Computed values

gas-phase dissociative electron attachment e⁻ + YH(NHMe)2 → YH(NHMe)⁻ + NHMe; PBE0-D3(BJ)//ωB97X-D3(BJ) (remark: not checked against measurements); thermochemical onset at 0 K 3.07 eV